Computed values

Crystal & System & Method & Remark & C_Q(⁶⁷Zn) [MHz] \\
\hline
a-InGaZnO4 at a low density of 5.24 g/cm³ & Zn atom (bonded to 4 O; 3.52 Å from the defect) at interstitial H (charge -1; as H on metal; nearest metals In at 1.8 Å, In at 2.9 Å, Zn at 3.3 Å, In at 3.4 Å and Zn at 3.5 Å) & LAK on r²SCAN geometries & such values missed their lab check; a learned potential made the glass; usually not the lowest form at this charge & 23.2 \\